When a Sc2BiSe(11-20) slab (R3m, No. 160) (film thickness 7.8 Å) is calculated with HSE06, the conduction band minimum below the vacuum level is 3.7 eV.
We ran HSE06 on an In2HfSiO7(010) slab (Cm, No. 8) (film thickness 13.2 Å) and found that its conduction band minimum below the vacuum level is 3.6 eV.